We ran transition-state theory on rev-vdW-DF2//r²SCAN+rVV10 on the reaction O-H* + Mo(MeCp)(CO)2(NO) → O-Mo(CO)2(NO)* + MeCpH (Mo(MeCp)(CO)2(NO) = dicarbonyl(methylcyclopentadienyl)(nitrosyl)molybdenum) on methylated amorphous SiO2 (a model of SiOCH), with 2.8 Si-CH3 and 1.4 OH per nm² (1.45 nm² cell, gas at 10 Pa) (remark: this method missed its lab check on sticking probabilities; one patch of a glass that a learned potential made; the slab may have a lower form) and found that its log10 of the net rate per site in s⁻¹ at 150 °C, for this reaction in the absence of competing ones is -9.0, its log10 of the net rate per site in s⁻¹ at 250 °C, for this reaction in the absence of competing ones is -7.6, its log10 of the net rate per site in s⁻¹ at 350 °C, for this reaction in the absence of competing ones is -6.7 and its log10 of the net rate per site in s⁻¹ at 450 °C, for this reaction in the absence of competing ones is -6.0.